Calculated properties

crystal; symmetry; system; method; total spin population on the Au atoms [electrons]; total spin population on the Mg atoms [electrons]; total spin population on the O atoms [electrons]
MgO; Fm-3m; Au on Mg's site, charge +1, spin 1, about Oh symmetry; PBEsol on HSE06 geometries; 0.85; 0.03; 1.11